DFT results

compound  system  functional  remark  nitrogen–silicon bond length [angstrom]  bond length between surface N and adsorbate Al [angstrom]
(0001) face of beta-Si₃N₄ bearing 6.0 NH₂ and 6.0 NH species per square nanometre  surface N atom (bonded to 2 Si, and to Al of the adsorbate; 1.4 Å below the adsorbate-free surface's top heavy atom) beside the adsorbed product of the step N-H* + AlEt3 → N-AlEt2* + C2H6, coverage 0.67 per nm²  r2SCAN+rVV10  the product may have lower forms  1.70  1.91